First-principles data

Compound & Symmetry & Case & Functional & Remark & Result \\
\hline
CsKAl₂Te₄ & C2 & - & r2SCAN meta-GGA & - & bulk modulus 12 GPa \\
Ba₂Ag₃GaAl₄ & C222 & La-for-Ba substitution, substituted fraction x = 1/6 & HSE06 hybrid DFT & - & substitution energy -0.97 eV \\
Ti3In & - & (10-10) film, about 10 Å thick, with Sn for the outermost In & GGA-PBEsol & - & calculated band gap 0.00 eV \\
WRu₂Si(110) surface & P4/mmm & 8.1 Å thick film & HSE06 hybrid DFT & - & work function 4.75 eV \\
AuAg4 & - & (110) film, about 9 Å thick ({210} on the underlying cubic axes), with In for the outermost Ag & r2SCAN meta-GGA & doubtful & density of states within about 0.2 eV of the Fermi level 0.348 states/eV per atom \\
Rh₅AgIn₄(101) surface & P4/mmm & 6.2 Å thick film & GGA-PBEsol & - & surface energy 2.02 J/m2 \\
GaBi2 & I4/mmm & (100) surface, 9.3 Å film & r2SCAN meta-GGA & - & work function 4.15 eV \\
Rb₂MgCl₂Br₂(001) surface & I4/mmm & 8.4 Å thick film & HSE06 hybrid DFT & - & calculated band gap 5.62 eV \\
CaY2Se4 & P2/m & P substituting for Se (5-fold site), 1 in 16 & DFT-LDA & doubtful: the moment doesn't fit the electron count, so bands are partly filled on this k-mesh & net spin moment of the cell 0.746 μB; largest spin moment on one atom 0.151 μB \\
Pd2Si & P31m & W substituting for Si (site 2 of 2), 1 in 9 & r2SCAN meta-GGA & - & density of states within about 0.4 eV of the Fermi level 0.230 states/eV per atom \\
ZrNbO₄F & C2/m & - & LDA+U & - & mean electron effective mass 1.06 m_e \\
Mg₅AgZn₂ & Fmmm & neutral O at an interstitial site, 32 atoms per supercell & HSE06 hybrid DFT & - & density of states within about 0.4 eV of the Fermi level 0.264 states/eV per atom \\
FeCoNi₃Pt₃ & C2/m & - & HSE06 hybrid DFT & - & volume 13.4 Å³/atom \\
Li₄HfTi₃Rh₄Pb₄ & P-43m & - & MACE-MPA-0+D3(BJ) (machine-learned potential) & - & transverse speed of sound in a polycrystal 2.234 km/s; elastic Debye temperature 297.0 K \\
Cr₂AuSe₄ & Fd-3m & P-for-Se substitution, 12.5% P doping & vdW-DF-C09 & - & density of states within about 0.4 eV of the Fermi level 0.447 states/eV per atom; spin polarisation near the Fermi level 51.13 %; net spin moment of the cell 9.931 μB; largest spin moment on one atom 2.739 μB \\
Fe₂Co₃Pt₂Ni & C2 & B-for-Ni substitution, substituted fraction x = 1/4 & r2SCAN meta-GGA & - & density of states within about 0.4 eV of the Fermi level 0.675 states/eV per atom; spin polarisation near the Fermi level -60.87 %; net spin moment of the cell 49.5 μB; largest spin moment on one atom 3.065 μB \\
Ti₂AgAl₃(11-20) surface & P3m1 & 8.7 Å thick film & HSE12s & - & work function 3.73 eV \\
SrRh₂B₂N & I4/mmm & neutral B antisite on the N site, 30 atoms per supercell & GGA-PBEsol & - & density of states within about 0.4 eV of the Fermi level 0.336 states/eV per atom \\
CsCr₅S₈ & C2/m & - & SOGGA & not the ground state & largest spin moment on one atom 2.928 μB \\
Nb₂Sn₃S₆Se₄ & P1 & vanadium-for-Sn substitution (next to 4 S and 2 Se), substituted fraction x = 1/6 & rVV10 & doubtful: it relaxed to a cell whose proportions differ from the given one's by over 8% & net spin moment of the cell 1 μB; largest spin moment on one atom 0.951 μB \\
SrCa₂N₂ & P-3m1 & As-for-N substitution, substituted fraction x = 1/12 & GW (G₀W₀@r2SCAN) & - & calculated widest gap near the Fermi level 2.382 eV; calculated gap between filled and empty levels 2.382 eV \\
SrZnBiSb & I4/mmm & - & r2SCAN meta-GGA & - & formation energy -0.64 eV/atom \\
TiTaCr₄ & F-43m & neutral Ti antisite on the Cr site, 24 atoms per supercell & r2SCAN meta-GGA & - & density of states within about 0.4 eV of the Fermi level 0.566 states/eV per atom \\
Ge₆C & R3m & neutral interstitial C, 42 atoms per supercell & GFN1-xTB (tight binding) & doubtful: this method may have relaxed the cell to another structure than the given one & density of states within about 0.4 eV of the Fermi level 0.194 states/eV per atom \\
Y₂Mo₂Ge₂C & - & (100) thin film, thickness ≈ 9 Å, indices referred to the ordered cell & HSE06 hybrid DFT & - & density of states within about 0.2 eV of the Fermi level 0.369 states/eV per atom \\
La₂Ir₄NiGe₃ & P-4m2 & Pt-for-Ir substitution (site 2 of 3), substituted fraction x = 1/12 & BEEF-vdW & doubtful: it includes the strain energy of another functional's geometry & substitution energy -0.18 eV \\
Si₂Ge & P4₃2₁2 & - & GFN1-xTB (tight binding) & - & bulk modulus 60 GPa \\
Sr2Sn2Bi & Cmmm & - & HISS & - & density of states within about 0.2 eV of the Fermi level 0.242 states/eV per atom \\
Ag4GeSb3Te8 & R-3m & - & GGA-PBEsol & - & formation energy -0.08 eV/atom \\
Zr₂FeIn & - & (110) thin film, thickness ≈ 9 Å, indices referred to the ordered cell, Sn substituted for the outermost In & HSE06 hybrid DFT & - & calculated band gap 0.00 eV \\
Sb₂Se₂Te & R-3m & S-for-Se substitution, substituted fraction x = 1/14 & r2SCAN+D3(BJ) & - & lattice constant a 4.107 Å; lattice constant c 29.46 Å; mean distance from the doped site to its 3 nearest neighbours 2.679 Å; change in volume per atom -0.418 % \\
ZrNbAlC & P-3m1 & - & GGA-PBEsol & - & lowest optical phonon at the zone centre (negative if imaginary) 75.69 cm⁻¹ \\